Computed values

We ran HSEsol on Ta2GaC MAX phase and found that its volume is 13.9 Å³ per atom.
We ran PET-MAD-S 1.6 (machine-learned potential) on trigonal RbSrRhF6 in #149 and found that its volume is 17.3 Å³ per atom.